{"compound": "Hf2Re3Fe", "space_group": "#166", "method": "SevenNet-l3i5 (machine-learned potential)", "lowest q = 0 optical phonon frequency ν_opt (minus sign if imaginary) [cm^-1]": 54.09}
{"compound": "TaCr6Ge6", "space_group": "P6/mmm", "method": "PET-OMat-S (machine-learned potential)", "lowest q = 0 optical phonon frequency ν_opt (minus sign if imaginary) [cm^-1]": 63.43}
{"compound": "ScRhNiSn", "space_group": "F-43m", "method": "BEEF-vdW", "lowest q = 0 optical phonon frequency ν_opt (minus sign if imaginary) [cm^-1]": 107.7}
{"compound": "Cs2MgPb", "space_group": "Cmcm", "method": "MACE-MPA-0 (machine-learned potential)", "lowest q = 0 optical phonon frequency ν_opt (minus sign if imaginary) [cm^-1]": 32.91}
{"compound": "TaPtNi2", "space_group": "#123", "method": "DFT-PBEsol", "lowest q = 0 optical phonon frequency ν_opt (minus sign if imaginary) [cm^-1]": 103.2}
{"compound": "Sr2Fe3O3S2", "space_group": "#55", "method": "PET-OMat-S (machine-learned potential)", "remark": "doubtful: it relaxed to a cell whose proportions differ from the given one's by over 8%", "lowest q = 0 optical phonon frequency ν_opt (minus sign if imaginary) [cm^-1]": 60.75}
{"compound": "Cs3LuF6", "space_group": "#225", "method": "PET-MAD-S 1.6 (machine-learned potential)", "lowest q = 0 optical phonon frequency ν_opt (minus sign if imaginary) [cm^-1]": -84.92}
{"compound": "CoIr2Zn", "space_group": "P4mm", "method": "DFT-r2SCAN", "remark": "doubtful", "lowest q = 0 optical phonon frequency ν_opt (minus sign if imaginary) [cm^-1]": 116.6}